Calculated properties

| Crystal | Symmetry | Case | Method | Remark | Result |
|---|---|---|---|---|---|
| free-electron attachment to vapor-phase ScCl3(PH3) releasing one chlorine atom and leaving ScCl2(PH3)⁻ as a loosely bound adduct of its fragments | - | - | r2SCAN-D4//ωB97X-D3(BJ) | not checked against measurements; another form is lower in this method | thermodynamic threshold (T = 0 K) 4.61 eV |
| ordered Mg0.5Zn0.5Se | P-4m2, no. 115 | interstitial hydrogen atom, ordered phase of the alloy | HSE06 | a lower state may be missing | max. stable charge state q 1 e; lowest thermodynamically stable charge state -1 e |